{"formula": "low-cristobalite SiO2(101) carrying 4.9 single silanol (≡Si–OH) sites per nm²", "case": "etch step (*O)SiF3 + H2(g) → *OH + SiHF3(g) (H2 breaking the last Si-O back bond; once the site has reacted with 2 HF), 1.63 nm² cell", "xc": "HSE06-D3(BJ)//r2SCAN+rVV10", "lowest unoccupied energy level of the slab relative to vacuum after the reaction step and removal of any gaseous product [eV]": -1.47}
{"formula": "NH2/NH-terminated β-Si3N4(0001) (6.0 NH2/nm², 6.0 NH/nm²)", "case": "etch step (*N)2(*NH)Si(CF3) + HCl(g) → (*N)2(*NH)SiCl + CHF3(g) (HCl replacing CF3), 1.50 nm² cell", "xc": "HSE06-D3(BJ)//r2SCAN+rVV10", "lowest unoccupied energy level of the slab relative to vacuum after the reaction step and removal of any gaseous product [eV]": -0.77}
{"formula": "Si(100)-(2×1), with one NH2 and one H on each dimer, and every NH2 on the same side of the row", "case": "etch step (*Si)2(*SiH)Si(NH2) + H2O(g) + H2O(g) → (*Si)(*SiH)Si(NH2)(OH) + *SiH + H2O(g) (H2O breaking the Si-Si back bond, with a second H2O as the proton's relay), 1.18 nm² cell", "xc": "HSE06-D3(BJ)//r2SCAN+rVV10", "remark": "its k-points omit Γ, so the gap may be too wide", "lowest unoccupied energy level of the slab relative to vacuum after the reaction step and removal of any gaseous product [eV]": -2.77}
{"formula": "H/Ge(110) at a coverage of one H on every top-layer Ge atom", "case": "etch step (*Ge)(*GeH)2GeH + H2O(g) + NH3(g) → (*Ge)(*GeH)2Ge(OH) + H2(g) + NH3(g) (H2O replacing H, with NH3 as the proton's relay), 1.36 nm² cell", "xc": "HSE06-D3(BJ)//r2SCAN+rVV10", "remark": "its k-points omit Γ, so the gap may be too wide", "lowest unoccupied energy level of the slab relative to vacuum after the reaction step and removal of any gaseous product [eV]": -2.84}
{"formula": "otherwise H-covered Si(001)-2×1", "case": "reaction F* + H* → HF(g) (recombinative desorption) at the two atoms of one dimer (Si-F and Ge-H), 2.36 nm² cell", "xc": "HSE06-D3(BJ)//r2SCAN+rVV10", "remark": "its k-points omit Γ, so the gap may be too wide", "slab LUMO energy relative to vacuum after the reaction step (any gaseous product removed) [eV]": -3.84}
{"formula": "otherwise clean GaN(11-20)", "case": "reaction H2O(g) + H* → OH* + H2(g) (exchange with a surface group; the molecule's H atom bonds to the surface group's H atom, and the rest of the molecule stays on the surface) at a surface Ga atom, 1.14 nm² cell", "xc": "HSE06-D3(BJ)//r2SCAN+rVV10", "remark": "its k-points omit Γ, so the gap may be too wide", "slab LUMO energy relative to vacuum after the reaction step (any gaseous product removed) [eV]": -2.96}